DFT results

[rev-vdW-DF2] O-precovered Ru(10-15) (14.8 O per nm²) with adsorbed CC(O)O, cell cross-section 1.35 nm^2 (remark: this method missed its lab check on clean surfaces; the layer rearranges into a higher form than its reference, and a lower one may exist; the search may have missed a lower arrangement of the layer): formation energy E_f with respect to gaseous CH4, H2O and H2 = 5.49 eV, change in adsorption energy relative to the clean surface (positive = weaker binding) = 3.74 eV
[r2SCAN meta-GGA] substitutional In on an Al site near the amorphous Al2O3/amorphous In3GaZn2O8 interface, 1.0 Å into the amorphous Al2O3 from interface 2, at a site bonded to 5 O, Fermi level at the VBM of amorphous In3GaZn2O8, against tetragonal In and fcc Al (remark: one site in one model; not checked against measurements): formation energy for a defect charge of 0 = 3.11 eV
[RPBE//rev-vdW-DF2] Ni(CH2CHCH2) adsorbed on Al-terminated Ni2Al3(10-11) (remark: the same calculation in rev-vdW-DF2 missed its lab check): formation energy referenced to solid Ni and gas-phase CH4 and H2 = 2.15 eV
[optB88-vdW//rev-vdW-DF2] CCHC adsorbed on Ir(111) precovered with 5.8 O per nm², 1.03 nm² cell (remark: the same calculation in rev-vdW-DF2 missed its lab check on clean surfaces): formation energy ΔEf with respect to gaseous CH4 and H2 = 4.67 eV, change in adsorption energy relative to the clean surface (positive = weaker binding) = 0.69 eV
[r2SCAN meta-GGA] Cl_i near the a-HfO2/a-InGaZn4O7 interface, 3.2 Å into the amorphous InGaZn4O7 from interface 2, bonded to 3 Hf + 1 In + 1 Zn at charge +3, bonded to 2 Zn at charge -1, Fermi level at the VBM of amorphous InGaZn4O7, against Cl2 molecules (remark: one site in one model; not converged with the cell's size; not checked against measurements): formation energy for a defect charge of +1 = 0.79 eV
[HISS] Cl_O in amorphous In-Ga oxide (In:Ga = 1:5), O site originally coordinated by three Ga at 1.83, 1.95 and 1.95 Å, Fermi level at the CBM, relative to ½Cl2 and ½O2 (remark: a learned potential made the glass; not checked against measurements; one site in one model; includes a lasting rearrangement of the glass): energy of formation for charge state +1 = 2.33 eV
[RPBE//rev-vdW-DF2] atomic B adsorbed on Rh(211) precovered with 11.2 B per nm², 1.78 nm² cell (remark: the same calculation in rev-vdW-DF2 missed its lab check on clean surfaces): formation energy ΔEf with respect to gaseous BH3 and H2 = -1.05 eV
[optB88-vdW//rev-vdW-DF2] SiH3 adsorbed on Si-terminated CoSi2(111) precovered with 2.7 (Cp) per nm², cell cross-section 1.49 nm^2 (remark: the same calculation in rev-vdW-DF2 missed its lab check on clean surfaces; the search may have missed a lower arrangement of the layer): formation energy ΔEf with respect to gaseous SiH4 and H2 = -0.72 eV
[HISS] substitutional Nb on an Hf site near the amorphous HfO2/amorphous SiO2 interface, 0.2 Å into the amorphous HfO2 from interface 2, at a site bonded to 7 O, Fermi level at the VBM of amorphous HfO2, against bcc Nb and hcp Hf (remark: one site in one model; includes a wider rearrangement of the stack; not converged with the cell's size; a hybrid's energy for a metal is a doubtful reference; not checked against measurements): formation energy for a defect charge of -3 = 17.79 eV, formation energy for a defect charge of -4 = 24.07 eV
[RPBE//rev-vdW-DF2] AlH(CH3) adsorbed on Al-terminated RuAl(100) precovered with 2.5 Me-amd per nm², 1.61 nm² cell, Me-amd: N,N'-dimethylacetamidinate (remark: the same calculation in rev-vdW-DF2 missed its lab check on clean surfaces): formation energy referenced to solid aluminum and CH4 gas = 1.04 eV
[optB88-vdW//rev-vdW-DF2] SiH2I adsorbed on the Si-terminated NbSi2(10-12) surface precovered with 13.7 Si atoms/nm², cell cross-section 1.53 nm^2 (remark: the same calculation in rev-vdW-DF2 missed its lab check on clean surfaces; the layer has a lower arrangement that the search missed): formation energy E_f with respect to gaseous SiH4, HI and H2 = -1.70 eV
[HISS] Ga_i near the a-HfO2/a-In3GaZn2O8 interface, 0.0 Å into the amorphous In3GaZn2O8 from interface 2, bonded to 4 O at charge +3, bonded to 1 Ga + 3 O at charge +1, Fermi level at the VBM of amorphous In3GaZn2O8, against α-Ga (remark: one site in one model; includes a wider rearrangement of the stack; not converged with the cell's size; a hybrid's energy for a metal is a doubtful reference; not checked against measurements): formation energy for a defect charge of +3 = -8.87 eV, formation energy for a defect charge of +2 = -4.24 eV, formation energy for a defect charge of +1 = -1.51 eV
[r²SCAN+rVV10//rev-vdW-DF2] H adatom on the mixed Ru/Si-terminated (110) surface of CsCl-type RuSi with 7.2 Cl per nm² preadsorbed, cell cross-section 0.97 nm^2 (remark: the same calculation in rev-vdW-DF2 missed its lab check on clean surfaces): formation energy E_f with respect to gaseous H2 = -0.15 eV, change in adsorption energy relative to the clean surface (positive = weaker binding) = 0.13 eV
[DD-PBE0] O interstitial in amorphous In-Ga-Zn-O (In:Ga:Zn = 2:1:3), at a site where it rests at charge 0 as a peroxide ion, with O bonded to Zn at 2.01 Å, Ga at 2.13 Å, Zn at 2.39 Å, and O bonded to Zn at 1.98 Å, Zn at 2.09 Å, In at 2.50 Å, Fermi level at the conduction band minimum, against ½O2 (remark: a learned potential made the glass; not checked against measurements, and a related check on crystals missed; one site in one model): energy of formation for charge state 0 = 0.59 eV
[r2SCAN meta-GGA] O_i near the a-La2O3/a-SiO2 interface, 3.3 Å inside amorphous La2O3 from interface 1, 3×La + 1×O bonding in charge state 0, 4×La in charge state -2, Fermi level at VBM(a-La2O3), μ referenced to gas-phase O2 (remark: one site in one model; not checked against measurements): formation energy for a defect charge of 0 = -0.55 eV
[RPBE//rev-vdW-DF2] Al(CH3CH(CH2)CH3)2Cp on the Al-terminated NiAl(100) slab (remark: the same calculation in rev-vdW-DF2 missed its lab check; a bond is so stretched that an adsorbate may be little more than its pieces; an adsorbate's ring lies on the surface, and has nearly left its metal): formation energy E_f with respect to Al(CH3CH(CH2)CH3)2Cp(g) = -0.83 eV, formation energy referenced to solid Al and gas-phase CH4 and H2 = 12.03 eV
[rev-vdW-DF2] N(CH3)2 adsorbed on the Pt(111) surface (remark: this method missed its lab check): formation energy E_f with respect to gaseous CH4, NH3 and H2 = 1.49 eV
[rev-vdW-DF2] NH adsorbed on the Al(CH3)-precovered (6.6 nm⁻²), Al/Co-terminated CoAl(110) surface, cell cross-section 0.91 nm^2 (remark: this method missed its lab check on clean surfaces; an adsorbed state may be short-lived): formation energy ΔEf with respect to gaseous NH3 and H2 = 0.09 eV, change in adsorption energy relative to the clean surface (positive = weaker binding) = 0.60 eV
[HISS] O interstitial near the interfaces of a HfO2/SiO2/Si(110) gate stack, 4.0 Å into the amorphous HfO2 from interface 3, the second interface of SiO2 with HfO2, bonded to 2 Hf + 1 O at charge 0, bonded to 3 Hf at charge -2, Fermi level at the VBM of Si, against O2 molecules (remark: one site in one model; not checked against measurements): formation energy for a defect charge of 0 = 0.52 eV
[HISS] an As vacancy near the interface of Al2O3 on In0.5Ga0.5As(110), 0.6 Å into the In0.5Ga0.5As from interface 1, the upper (110) face of In0.5Ga0.5As against Al2O3, at a site bonded to 1 Al + 2 Ga + 1 In, Fermi level at the VBM of In0.5Ga0.5As, against grey As (remark: one site in one model; not checked against measurements): formation energy for a defect charge of +3 = 0.69 eV, formation energy for a defect charge of +2 = 0.79 eV, formation energy for a defect charge of +1 = 0.50 eV, formation energy for a defect charge of 0 = 1.26 eV
[HSE06 hybrid DFT] near-interface P vacancy, Al2O3 on In-terminated (001) InP, 1.9 Å into the InP from interface 2, the lower cation-terminated (001) face of InP against Al2O3, at a site bonded to 4 In, Fermi level at the VBM of InP, against black P (remark: one site in one model; includes a wider rearrangement of the stack; not checked against measurements): formation energy for a defect charge of 0 = 1.86 eV
[r²SCAN+rVV10//rev-vdW-DF2] CH2CH on Al-terminated D0₂₃-ZrAl3(110) (remark: the same calculation in rev-vdW-DF2 missed its lab check): formation energy ΔEf with respect to gaseous CH4 and H2 = 2.07 eV
[HSE06 hybrid DFT] O vacancy near the interface of SiO2 with the polar basal-plane faces of 4H-SiC, model 3, 5.3 Å into the amorphous SiO2 from interface 1, the Si face, (0001), of 4H-SiC against SiO2, at a site bonded to 2 Si, Fermi level at the VBM of 4H-SiC, against O2 molecules (remark: one site in one model; not converged with the cell's size; not checked against measurements): formation energy for a defect charge of +2 = 3.82 eV
[r2SCAN meta-GGA] V_O near the interfaces of a Hf0.5Zr0.5O2/SiO2 bilayer on Si(001), 0.1 Å into the amorphous Hf0.5Zr0.5O2 from interface 2, the first interface of SiO2 with Hf0.5Zr0.5O2, at a site bonded to 1 Si + 2 Zr, Fermi level at the VBM of Si, against O2 molecules (remark: one site in one model; the defect moves or rebonds away from this site; includes a wider rearrangement of the stack; a lower state of another sort isn't counted; a lower structure may be missing; not checked against measurements): formation energy for a defect charge of +2 = 4.80 eV
[RPBE//rev-vdW-DF2] Cu(cod) adsorbed on Al/Cu-terminated η2-CuAl(001) (axes b < c < a), cod: 1,5-cyclooctadiene (remark: the same calculation in rev-vdW-DF2 missed its lab check): formation energy referenced to solid Cu and gas-phase CH4 and H2 = 9.63 eV
[HSE06+D3(BJ)] sulfur on the oxygen site near the a-Al2O3/1L-MoS2 interface, 3.6 Å into the amorphous Al2O3 from interface 1, at a site bonded to 3 Al, Fermi level at the VBM of monolayer MoS2, against orthorhombic S8 and O2 molecules (remark: one site in one model; includes a wider rearrangement of the stack; not converged with the cell's size; not checked against measurements): formation energy for a defect charge of +2 = 2.24 eV
[rev-vdW-DF2] H adatom on CH3-precovered, Si-terminated NiSi2(111) (5.2 CH3 per nm²), cell cross-section 1.15 nm^2 (remark: this method missed its lab check on clean surfaces): formation energy E_f with respect to gaseous H2 = -0.26 eV, change in adsorption energy relative to the clean surface (positive = weaker binding) = 0.02 eV
[HISS] additional H2O unit in noncrystalline Ga2O3 (present as the molecule or as two hydroxyl species), averaged over sites lining voids, EF at EC, relative to water in the gas phase (remark: a learned potential made the glass; not checked against measurements, and a related check on crystals missed; without dispersion): E_form, q = 0, as two hydroxyl groups = -0.95 eV, E^f(q = 0) for the non-dissociated molecule = -0.42 eV
[r²SCAN+rVV10//rev-vdW-DF2] Hf/N-terminated HfN(100) with adsorbed Hf(NH2)I3 (remark: the same calculation in rev-vdW-DF2 missed its lab check): E_form using solid Hf and HI, NH3 and H2 gases as references = -10.09 eV
[r2SCAN meta-GGA] interstitial O near the interface of SiO2 on the polar faces of Al0.25Ga0.75N, 2.4 Å into the Al0.25Ga0.75N from interface 2, the N face, (000-1), of Al0.25Ga0.75N against SiO2, bonded to 2 Al + 2 Ga at charge +2, bonded to 2 Al + 1 Ga at charge -2, Fermi level at the VBM of Al0.25Ga0.75N, against O2 molecules (remark: one site in one model; includes a wider rearrangement of the stack; not converged with the cell's size; an unsure charge correction; not checked against measurements): formation energy for a defect charge of -2 = 4.06 eV
[HSE06 (relaxed in HSE06)] single water molecule incorporated molecularly or as two hydroxyl groups in amorphous indium gallium zinc oxide (In:Ga:Zn = 1:4:1), at a site beside a void where it rests at charge 0 as two hydroxyls, with O bonded to Zn at 2.01 Å, Zn at 2.08 Å, In at 2.17 Å, and O bonded to Ga at 1.98 Å, Ga at 1.98 Å, Fermi level at the conduction band minimum, against water vapour (remark: a learned potential made the glass; not checked against measurements, and a related check on crystals missed; without dispersion; one site in one model): energy of formation for charge state 0 = -0.14 eV
[HISS] Cl interstitial in amorphous In-Ga-Zn-O (In:Ga:Zn = 2:1:1), at a site where it rests at charge -1 as a chloride ion, with Cl bonded to Zn at 2.42 Å, In at 2.55 Å, Zn at 2.69 Å, Fermi level at the conduction band minimum, against ½Cl2 (remark: a learned potential made the glass; not checked against measurements; one site in one model): energy of formation for charge state -1 = -1.72 eV